Calculated properties

DFT (LDA) predicts that TeS (space group P6<sub>3</sub>mc) (remark: doubtful: it includes the strain energy of another functional's geometry) has an energy relative to the P1 phase of 453.8 meV per atom.